Calculations on CH₂ adsorbed on the clean NiAl(110) surface (molecularly adsorbed at 1.08 per nm²) with rev-vdW-DF2 yield a shortest bond from adsorbate C to surface Ni of 1.98 Å.

With rev-vdW-DF2, we obtain for CH₃N(C)CH₂CNC adsorbed on the Ni (111) facet a shortest bond from adsorbate C to surface Ni of 1.83 Å, a shortest bond from adsorbate N to surface Ni of 2.21 Å, a longest C-N bond length within the adsorbate of 1.46 Å and a C-C bond length within the adsorbate of 1.53 Å.

With rev-vdW-DF2, we obtain for CH₂C adsorbed on Ni-terminated δ-Ni₂Si(100) (axes b < a < c) a shortest bond from adsorbate C to surface Ni of 1.90 Å, a shortest bond from adsorbate C to surface Si of 1.92 Å, a C-C bond length within the adsorbate of 1.41 Å and a C-H bond length within the adsorbate of 1.09 Å.

Calculations on acac adsorbed on Ni/Si-terminated NiSi(010) (axes b < a < c) (acac: acetylacetonate) with rev-vdW-DF2 yield a shortest bond from adsorbate C to surface Ni of 2.18 Å, a shortest bond from adsorbate C to surface Si of 1.99 Å, a shortest bond from adsorbate O to surface Si of 1.68 Å, a longest C-C bond length within the adsorbate of 1.53 Å and a longest C-O bond length within the adsorbate of 1.45 Å.